According to hybrid DFT (HSE06), a thin (010)-oriented layer of Y3Au2Zn3 (with a thickness of about 10 Å, orientation given in the ordered crystal's own axes) has a N(E) within ~0.2 eV of E_F of 0.575 states/eV per atom.

At the PBEsol+SOC level, a B-on-C substitution (6-fold site) in UCrC2 in #62 (1 out of 16) (remark: doubtful: it includes the strain energy of another functional's geometry) shows an energy of substitution of 0.79 eV.

According to r2SCAN+SOC, Hg substituting for Ga (next to 5 Ga, 1 Sn and 6 Ti) in Ti4Ga5Sn in P4/m (1 in 15) has a N(E) within ~0.4 eV of E_F of 0.507 states/eV per atom.

According to BEEF-vdW, a (100) film of CdCoOS (about 11 Å thick (on the ordered crystal's own axes)) has an E_vac − E_F of 4.85 eV.